Calculated properties

The 193Ir Mössbauer parameters of WFe2Ir [P4/mmm] was studied in DFT (r2SCAN), where its isomer shift against Ir metal (Ir) equals 1.28 mm/s. Within DFT (r2SCAN), the 193Ir Mössbauer parameters of La5Ir2In2 [Cmce] is found to have an isomer shift against Ir metal (Ir) of 2.50 mm/s. The 193Ir Mössbauer parameters of Nb12IrAu3 [Pmmm] was studied in DFT (r2SCAN), where its isomer shift against Ir metal (Ir) equals 1.66 mm/s. The 193Ir Mössbauer parameters of Y3Mg2RhIr2In [Amm2] was studied in DFT (r2SCAN), where its isomer shift against Ir metal (Ir) equals 1.97 mm/s.